Computed values

Within HSE06 hybrid DFT, F on O's site in amorphous In-Ga-Zn oxide (In:Ga:Zn = 4:1:1) (at an O site originally bonded to In at 2.08 Å, In at 2.12 Å, In at 2.13 Å) (remark: a learned potential made the glass; not checked against measurements; one site in one model; the ion has left its site, so it's more like an interstitial near a neutral vacancy; includes a lasting rearrangement of the glass) is found to have a transition level (+1/-1) below E<sub>c</sub> of -0.84 eV.

Within CCSD(T)//PBE0-D3(BJ), the gas-phase reaction CH3NHCHCH2 → CH3NH2 + C2H2 (remark: not checked against measurements) is found to have a heat of reaction, ΔH, at 298 K of 150.3 kJ/mol.

Fe<sub>Ge</sub> in Ge (μ<sub>i</sub> = μ<sub>i</sub>(pure element) for every species) was studied in HSE06 hybrid DFT (remark: an unsure finite-size correction; a hybrid suits this metal reservoir poorly; not checked against measurements), where its formation energy for E<sub>F</sub> in the middle of the band gap equals 1.74 eV, its stable charge state q at midgap E<sub>F</sub> equals -1 e, its formation energy E<sub>f</sub> of the defect with charge 0 for a Fermi level at the top of the valence band equals 1.89 eV, its formation energy E<sub>f</sub> of the defect with charge -1 for a Fermi level at the top of the valence band equals 2.12 eV and its formation energy E<sub>f</sub> of the defect with charge -2 for a Fermi level at the top of the valence band equals 2.78 eV.

CHCHCH(a) → C<sub>2</sub>H<sub>2</sub>(a) + CH(a), TiN(100), N/Ti termination was studied in rev-vdW-DF2, where its C–C distance at the transition state (breaking bond) equals 2.28 Å, its ν<sub>imag</sub> of the transition state (magnitude, slab frozen) equals 134 cm-1, its q<sub>ads</sub>(TS), net Bader charge equals -0.42 e and its ZPE difference between transition state and initial state equals -0.02 eV.

Ir<sub>In</sub> in c-In<sub>2</sub>O<sub>3</sub> (at the 8a Wyckoff position, CN = 6 (O), d<sub>avg</sub> = 2.18 Å, growth conditions most favourable for incorporation, Δμ(Ir) = 0 eV, Δμ(In) = -2.49 eV, zero = pure element) was studied in r2SCAN with HSE06 band edges (remark: a lower state may be missing; not checked against measurements), where its formation energy E<sub>f</sub> of the defect with charge +3 for a Fermi level at the top of the valence band equals -3.73 eV, its formation energy E<sub>f</sub> of the defect with charge +2 for a Fermi level at the top of the valence band equals -3.09 eV, its formation energy E<sub>f</sub> of the defect with charge +1 for a Fermi level at the top of the valence band equals -1.75 eV, its formation energy E<sub>f</sub> of the defect with charge 0 for a Fermi level at the top of the valence band equals 0.47 eV and its formation energy for E<sub>F</sub> in the middle of the band gap equals -0.48 eV.

the transformation of H<sub>2</sub>SO<sub>4</sub> plus Si(OH)(NHSiH<sub>3</sub>)<sub>3</sub> into SiH<sub>3</sub>(NH<sub>2</sub>) plus Si(OH)(NHSiH<sub>3</sub>)<sub>2</sub>(OS(O)<sub>2</sub>(OH)) under aqueous conditions (pure water as a continuum only, non-dissociated solutes at 1 mol/L) was studied in LC-ωPBE-D3(BJ)/SMD//B3LYP-D4 (remark: checked against only a few measurements), where its reaction free energy at 25 °C equals -54.6 kJ/mol.

Within r2SCAN+rVV10, one H2 molecule in glassy HfO<sub>2</sub> (closest guest–host pair H···O at 1.48 Å, in one cell's bottleneck, bounded by a ring of 4 Hf plus 4 O and centred 1.28 Å from the nearest atom of the glass without the guest) (remark: a learned potential made the glass; bonds of the glass change; for the intact gas, which may also react with the glass) is found to have a hop length d over the migration barrier of 4.4 Å, a largest net atomic displacement in the glass network on barrier crossing of 0.2 Å, a diffusion barrier of that individual hop from its less stable site, with coarser settings of 1.72 eV and a diffusion barrier of that individual hop from its more stable site, with coarser settings of 2.16 eV.

a single gas-phase pair of neutral Ru and Re atoms (lowest-energy spin-unrestricted solution found) was studied in scalar-relativistic ωB97M-V (remark: unlike r2SCAN's), where its net number of unpaired electrons at 1.8 Å equals 1.

Within r2SCAN+rVV10//rev-vdW-DF2, N<sub>2</sub>(ads) on the mixed Ni–Si termination of NiSi(010) (unit cell edges b < a < c) (remark: the same calculation in rev-vdW-DF2 missed its lab check) is found to have an adsorption energy E<sub>ads</sub> (negative = bound) of -0.40 eV and a formation energy with NH<sub>3</sub>(g) and H<sub>2</sub>(g) as reference states of 1.58 eV.

Within LAK on r2SCAN geometries, an O atom (of a hydroxyl; neighbours Ga at 2.02 Å (which has 5 O), In at 2.06 Å (5 O); H at 0.981 Å; 0.98 Å from the defect) at interstitial H (charge +1; as a hydroxyl; nearest metals Ga at 2.5 Å, Ga at 2.6 Å, Zn at 2.6 Å, In at 2.7 Å and Ga at 2.9 Å) in a-InGaZnO<sub>4</sub> (low density, 5.24 g/cc) (remark: such values missed their lab check; a learned potential made the glass; the sign means little, as η is near 1) is found to have a C_Q (e²qQ/h) of ¹⁷O of -5.46 MHz and an electric field gradient asymmetry parameter of 0.81.

the reaction HCl* + O* → OH* + Cl* on Ru/Si-terminated CsCl-type RuSi(110) was studied in rev-vdW-DF2 (remark: this method missed its lab check), where its activation barrier with respect to the separately adsorbed reactants equals 0.09 eV.

gaseous SiF4(py) (name: tetrafluoro(pyridine)silicon) was studied in ωB97M-V without VV10//ωB97X-D3(BJ), where its net dipole moment equals 7.82 D.

Within r2SCAN+rVV10, the etch step *RuO + *Cl → RuOCl(g) (the Ru is an adatom, and takes Cl from the terrace) on Ru(0001) with 6.0 Cl per nm² on its terrace (1.01 nm² cell) (remark: not checked against measurements; a structure isn't fully relaxed; other bonds change too; the open-shell product is less sure) is found to have an overall reaction energy to the desorbed products of 4.22 eV and a desorption energy of the gas-phase product from its most stable adsorbed configuration found of 5.16 eV.

a single gas-phase pair of neutral O and Ni atoms (lowest-energy spin-unrestricted solution found) was studied in scalar-relativistic r2SCAN, where its ⟨S**2⟩ at r = 0.9 Å equals 2.00, its ⟨S**2⟩ at r = 1 Å equals 2.00, its ⟨S**2⟩ at r = 1.1 Å equals 2.00, its ⟨S**2⟩ at r = 1.2 Å equals 2.01, its ⟨S**2⟩ at r = 1.3 Å equals 2.01 and its ⟨S**2⟩ at r = 1.4 Å equals 2.01.

LaRh6Ge4 in P-6m2 (r2SCAN structure) was studied in LAK + Boltzmann transport with a constant relaxation time (remark: the same calculation in r2SCAN missed its lab check on Hall coefficients for a constant mean free path), where its ordinary low-field Hall coefficient R<sub>H</sub> for B ∥ a at 295 K (negative for electrons) equals 3.82 ×10⁻¹⁰ m³/C, its weak-field ordinary Hall constant at 295 K for a c-axis field (positive if hole-like) equals -12.4 ×10⁻¹⁰ m³/C and its orientation-averaged normal Hall coefficient at 295 K (low field, negative for n-type conduction) equals -1.58 ×10⁻¹⁰ m³/C.

Within rev-vdW-DF2//r2SCAN+rVV10, the reaction SiH2(g) + Cl* → SiH2Cl* (insertion in a surface bond) at a surface Ge atom next to Ge on Cl/Si(001)-(2×1) (surface supercell of 2.36 nm²) (remark: not checked against measurements; a lower path may exist; a structure isn't fully relaxed) is found to have a ΔE<sub>TS</sub> with reactants at infinite separation as reference of -1.75 eV.